First-principles data

formula  space group  method  remark  result  expt.
Ga3 N1 P1 Sb1  Cm  MACE-MPA-0 (machine-learned potential)  without LO-TO splitting  maximum zone-center phonon frequency (no LO-TO splitting) 401 cm^-1  -
rock-salt lead telluride  -  PET-MAD-S 1.6 (machine-learned potential)  -  aggregate compressional wave velocity V_P 2.870 km/s; transverse elastic wave velocity in the polycrystal 1.589 km/s; Θ_D (elastic) 160.9 K  longitudinal speed of sound 2900 m/s (NaCl type), transverse speed of sound 1610 m/s (rock-salt, ultrasonic), Debye temperature 130 K (rock salt, 300 K)